r²SCAN+U+rVV10 run on NaMnIBr2 (P2_1/m) finished: b-axis electron effective mass = 0.61 m₀
r2SCAN run on Ce2H4Se (R-3m) finished: electron mass m* in the basal (ab) plane = 9.4 m₀, me*[001] = 5.2 m₀